r2SCAN+rVV10//rev-vdW-DF2 gives CH2CCH(ads) → CHCCH(ads) + H(ads) on the Ru(10-11) surface (remark: not checked against measurements) a ΔE_rxn (species adsorbed separately) of -0.50 eV.

optB88-vdW//r2SCAN+rVV10 gives the reaction Hf(NMe2)4 → C8H23HfN4* + H* (by C-H scission; Hf(NMe2)4 = tetrakis(dimethylamido)hafnium) on bare Mo(110) (1.12 nm² cell) (remark: not checked against measurements) a ΔEr for forming the adsorbed products from the non-interacting reactants of -3.82 eV.